First-principles data

With DFT-r2SCAN, we obtain for orthorhombic InYBa₂Se₅ [Cmc2₁] (+4.5% equibiaxial strain in (001), other strain components zero) a hole effective mass (harmonic mean over directions) of 0.617 m_e and a half-trace of the in-plane stress tensor (compression negative) of 3.224 GPa.